N2OTaY (Pnma)
functional: r2SCAN meta-GGA
remark: doubtful
hole effective mass (harmonic mean over directions): 0.327 m_e

AsLa2Te (P4/mmm)
functional: MACE-MPA-0 (machine-learned potential)
lowest zone-center optical phonon frequency (negative if imaginary): 60.70 cm^-1

Al6CrHf (P4/mmm)
functional: r2SCAN meta-GGA
density of states within about 0.4 eV of the Fermi energy: 0.315 states/eV per atom
spin polarization near the Fermi level: -23.05 %
maximum local spin moment: 2.907 Bohr magnetons

Cl6Cs2FeNa double perovskite(110) surface (Fm-3m), 14.5 Å thick
functional: r2SCAN+rVV10
maximum local spin moment: 4.067 Bohr magnetons